Q: What does HSE06 hybrid DFT give for Sr2(AsO4)Cl [P21/c]?
A: The calculated band gap is 5.7 eV.

Q: What does r²SCAN+rVV10 give for CsPdGa2 [R-3m]?
A: The density is 5.73 g/cm³, the energy above competing phases is 77 meV/atom, the cohesive energy is 3.18 eV/atom and the states at Fermi level is 0.32 per eV per atom.

Task: estimate the r²SCAN+rVV10 result for a (001)-oriented GeNb2Te4 surface [P2/m].
Answer: work function 4.7 eV

Task: estimate the r²SCAN+rVV10 result for CuBe2InTe4 [I-4].
Answer: shear modulus 30 GPa and Young's modulus 77 GPa

Task: estimate the HSE06 hybrid DFT result for B6PoO12 [R-3].
Answer: calculated band gap 3.5 eV

Task: estimate the r²SCAN+rVV10 result for GeNbSe [C2/m].
Answer: formation energy -0.6 eV per atom

Task: estimate the r2SCAN meta-GGA result for a neutral Al-site vacancy in Os2VAl [Fm-3m] (Al-rich conditions).
Answer: formation energy 4.0 eV

Q: What does r2SCAN meta-GGA give for a (10-11)-oriented ordered Ge0.125Si0.875 surface [R-3m]?
A: The surface energy is 1.4 J/m².

Task: estimate the r²SCAN+rVV10 result for Ra3In4Se5 [P-3m1].
Answer: shear modulus 18 GPa and Young's modulus 45 GPa

Q: What does HSE06+D3 give for Mg3Sc2Al8Te8S10 [P-3m1]?
A: The formation energy is -1.1 eV per atom.

Q: What does r²SCAN+rVV10 give for AuIn3As2Te2 [P-4m2]?
A: The density is 6.46 g/cm³, the energy above competing phases is 34 meV/atom, the cohesive energy is 3.15 eV/atom and the states at Fermi level is 0.01 per eV per atom.

Task: estimate the r2SCAN meta-GGA result for a neutral O-site vacancy in Li2Al2W3TeO16 [P1] (O-rich conditions).
Answer: formation energy 1.9 eV

Task: estimate the DFT (PBEsol) result for a (10-15)-oriented K2La5In2Te6 surface [P-3m1].
Answer: surface energy 0.5 J/m²

Task: estimate the r2SCAN meta-GGA result for Lu3Nb6C8 [P-31m].
Answer: formation energy -0.6 eV per atom

Q: What does r²SCAN+rVV10 give for a (010)-oriented KBaCuTeO6 surface [Imm2]?
A: The ionization potential is 5.8 eV.

Q: What does HSE06+D3 give for PbF3 [P42/m]?
A: The formation energy is -2.1 eV per atom.

Task: estimate the r²SCAN+rVV10 result for HfBi2 [Pnnm].
Answer: net magnetic moment 0.0 μB per atom

Task: estimate the r²SCAN+rVV10 result for the (010) surface of Ag2SiSe3 [Cmc21].
Answer: surface energy 0.3 J/m²

Task: estimate the r²SCAN+rVV10 result for Pb3SnTe4 [Pm-3m].
Answer: volume 34 Å³ per atom

Q: What does r²SCAN+rVV10, for its lowest face give for Ca4GeSeS4 [C2/m]?
A: The surface energy is 0.58 J/m² and the ionisation energy of the face is 3.91 eV.

Task: estimate the r²SCAN+rVV10 result for a neutral I-site vacancy in Cs7Rb2Ag3As2I6 [R-3m] (I-rich conditions).
Answer: formation energy 3.7 eV

Task: estimate the HSE06 hybrid DFT result for ThNH [R-3m].
Answer: calculated band gap 2.7 eV

Q: What does r2SCAN meta-GGA give for Zr4PdCuGe4P2S2 [I4/mmm]?
A: The net magnetic moment is 0.0 μB per atom.

Q: What does r2SCAN meta-GGA give for PdBi3 [P-3m1]?
A: The formation energy is -0.1 eV per atom.